Calculated properties

With r2SCAN+rVV10, we obtain for a single W adatom on Cu(100) under 3% of biaxial tension (remark: the adatom is metastable, as it's lower once it enters or rearranges the surface; functionals disagree on its spin) a shortest distance to an Cu atom at the most stable adsorption site of 2.48 Å, a had at the global-minimum site (zero at the clean surface's outermost atom) of 1.59 Å, a net atomic charge from Bader analysis at the most stable site of 0.26 e and a magnitude of the Hirshfeld atomic spin population N↑ − N↓ of the adatom at the minimum-energy site of 3.13 μB.